{"compound": "hP12-WB2", "method": "BEEF-vdW", "density of states N(E) averaged over approximately EF ± 0.4 eV [states/eV per atom]": 0.276}